Simulation summary

r2SCAN gives AgAl16O24 [C2/m] a crystallographic density Dx of 3.52 g/cm^3, a decomposition energy ΔEd (compound minus competing phases) of 96 meV atom⁻¹, an E_coh per atom of 6.27 eV atom⁻¹ and a N(EF) of 0.01 per eV per atom.
r2SCAN gives monoclinic BaNb2O6 [C2/m] a magnetization M of 0.0 Bohr magnetons per atom.
r2SCAN predicts that monoclinic Ge15Ni16Te [Pm] has a decomposition energy ΔEd (compound minus competing phases) of 74 meV atom⁻¹, an E_coh per atom of 4.40 eV atom⁻¹ and a N(EF) of 0.35 per eV per atom.
r²SCAN+rVV10 gives MnPtBi [F-43m] a mean atomic volume of 21 A^3/atom.
r2SCAN gives orthorhombic BiLiMoO6Sr [Pna21] a crystallographic density Dx of 5.01 g/cm^3, a decomposition energy ΔEd (compound minus competing phases) of 51 meV atom⁻¹ and an E_coh per atom of 5.09 eV atom⁻¹.
HSE06+D3 gives orthorhombic AsK7S2 [Cmcm] a calculated bandgap energy of 1.5 eV.
r²SCAN+rVV10 predicts that a hexagonal B2MoS4(10-12) slab [P-6] (remark: may be polar) has a surface energy σ of 1.1 J/m^2.
r²SCAN+rVV10 gives orthorhombic S2Si an incompressibility of 17 GPa.
r²SCAN+rVV10 predicts that the point defect V_O^0 in orthorhombic C7Fe2O7S2 [Pnma] (O-rich conditions) has a formation energy E_f of 4.4 eV.
r2SCAN predicts that CoRuP2 [Pmc21] has a magnetization M of 0.0 Bohr magnetons per atom.
r²SCAN+rVV10 gives tetragonal Li3Se4V [I-42m] an incompressibility of 29 GPa.
r2SCAN gives tetragonal NbSiZr [P4/nmm] an average energy of a set of vacancies of 3.15 eV.
HSE06 predicts that trigonal La5O12Y3 [P3m1] has a calculated direct band gap of 5.57 eV, a calculated band gap with SOC of 5.36 eV, a crystallographic density Dx of 6.26 g/cm^3 and a decomposition energy ΔEd (compound minus competing phases) of 65 meV atom⁻¹.
r2SCAN gives an orthorhombic Hf3Mo2Si4(021) slab [P212121] an E_vac − EF of 4.0 eV.
HSE06 predicts that hexagonal AgAs3Sr5 [P63/mcm] has a calculated bandgap energy of 0.5 eV.
derived from a search for surface states (r²SCAN+rVV10) predicts that monoclinic AgCuMgSiTe4 [Pc] has a surface-to-bulk band gap ratio (semilocal DFT) of 94 %.
QSGW with the vertex predicts that orthorhombic NO5SiY3 [Cmc21] has a fundamental gap from vertex-corrected quasiparticle self-consistent GW of 6.28 eV and a minimum vertical gap Eg,dir at the vertex-corrected QSGW level of 6.29 eV.
PBEsol predicts that cubic Cu3LaO4 [Pm-3n] has a mean atomic volume of 12 A^3/atom.
r²SCAN+rVV10 gives tetragonal Cu2PtZn [P4/mmm] a formation energy of -0.3 eV atom⁻¹.
r²SCAN+rVV10 gives triclinic Ba10LaMoP12Sn4 [P1] an incompressibility of 37 GPa.
r²SCAN+rVV10 predicts that orthorhombic BaHf2S6Sn [Pmc21] has a crystallographic density Dx of 5.63 g/cm^3, a decomposition energy ΔEd (compound minus competing phases) of 12 meV atom⁻¹ and an E_coh per atom of 5.47 eV atom⁻¹.
HSE06 (on a learned potential's structures, which DFT didn't relax again where its forces were small, with any size correction from that potential's own relaxations, and in HSE06's lattice) predicts that CaV4O9 [P4/n] has a HSE06 diffusion barrier for interstitial copper along the most favourable path of 0.68 eV.
r2SCAN predicts that an orthorhombic Au6HfTi2(310) slab [Immm] (slab: large) has an adsorption energy E_ads of F at the r2SCAN level of -2.28 eV.
r2SCAN gives the (111) surface of Ca9Sc2O12 [C2/m] (remark: may be polar) a surface energy σ of 1.2 J/m^2.
r2SCAN predicts that monoclinic Co4Ga3Y5 [Pm] has a G of 32 GPa and a Young's modulus of 83 GPa.
r2SCAN gives RbTiO3 [P-1] a magnetization M of 0.0 Bohr magnetons per atom.
r2SCAN gives cubic FGe8Mn8Pd15 [F-43m] a formation energy of -0.5 eV atom⁻¹.
G₀W₀@r²SCAN predicts that triclinic Mo12O47SeTiZr5 [P1] (start: r²SCAN) has a minimum direct gap from r²SCAN-based G₀W₀ of 3.33 eV and an Eg,dir − Eg (G0W0 on r2SCAN) of 0.01 eV.
r2SCAN predicts that tetragonal Cu2La2O7Sr [I4mm] has a relative mass loss Δm/m0 for the first O2 release step of 1.6 %.
r²SCAN+rVV10 predicts that orthorhombic Cd2STe [Pna21] has a formation energy of -0.6 eV atom⁻¹.
r2SCAN predicts that hexagonal Mg2SSe [P-6m2] has a magnetization M of 0.0 Bohr magnetons per atom.
HSE06 gives tetragonal Ba2FO3Y [P4/nmm] a calculated bandgap energy of 4.9 eV.